Computed values

trigonal CaI2(0001)/trigonal AgScSe2(0001) interface by r2SCAN+rVV10 => work of separation (WoS) 0.393 J/m^2, closest atomic contact across the interface 2.83 Å, interface dipole -0.647 eV
trigonal SrMg2As2(0001)/cubic BaO(100) interface by r2SCAN+rVV10 => work of separation (WoS) 1.05 J/m^2, closest atomic contact across the interface 1.97 Å, interface dipole 2.32 eV